Compound; System; Functional; Remark; Result
amorphous LaAlO3; reaction La-O + CH3OH → La-OCH3 + H-O of one molecule with one La-O bond, at one 2.37 Å bond picked for a low product, with the attacked La bonded to 6 O, and the leaving O to 4 La at angles of 96°, 115° and 138° to the bond, in the product; r2SCAN+rVV10; "a learned potential made the glass; other bonds change too; the molecule splits at another bond first; the attacked bond doesn't fully break"; "La(attacked)–O(leaving) distance 2.59 Å; La–O distance (attacked atom to the molecule's O) 2.98 Å; r(O_mol···H_transferred) 4.22 Å; separation between the departing oxygen and the hydrogen being transferred 0.98 Å"
non-crystalline La2Si2O7; reaction La-O + H2 → La-H + H-O of one molecule with one La-O bond, one representative 2.43 Å bond, the attacked lanthanum having 8 O neighbours and the leaving O having 1 Si and 2 La neighbours at 108° and 157° from the bond, at the transition state; r2SCAN+rVV10; "a learned potential made the glass; other bonds change too; the attacked bond doesn't fully break"; "La(attacked)–O(leaving) distance 2.66 Å; distance between the attacked La and the attacking H of the molecule 2.18 Å; H(attacking)–H(transferred) distance 1.32 Å; separation between the departing oxygen and the hydrogen being transferred 1.05 Å"